Computed values

Within HSE06, Ba4TeSeH4 (Cmmm) (remark: doubtful: it includes the strain energy of another functional's geometry) is found to have an energy relative to the composition-weighted average of Ba₂TeH₂ and Ba₂SeH₂ in their I4/mmm forms of 10.25 meV per atom.